Computed values

r²SCAN gives the (100) surface plane of tetragonal CuNi$_{3}$Co$_{2}$ [P4/mmm, #123] (terminated by Co$_{2}$Cu over 3 Ni and, on the other side, terminated by 3 Ni over Co$_{2}$Cu) a mean surface energy of 2.44 J/m² and a mean tensile surface stress averaged over directions of 1.5 N/m.